First-principles data

compound; case; method; remark; min. Mo-Mo bond distance [angstrom]; longest Mo–Mo bond [angstrom]; shortest Mo–C_ads bond distance [angstrom]; length of the longest molybdenum–carbon bond to the adsorbed species [angstrom]; d(Mo–Mo) to the adsorbate [angstrom]
Mo(110) (clean surface); "surface Mo atom (bonded to 10 Mo, and to 2 C and Mo of the adsorbate; 0.1 Å above the adsorbate-free surface's top heavy atom) beside the adsorbed product of the step Mo(CO)6 → Mo(CO)5* + CO*, adsorbed at a surface density of 0.89 × 10¹⁴ per cm²"; r2SCAN+rVV10; the product may have lower forms; 2.60; 3.41; 2.12; 2.20; 2.63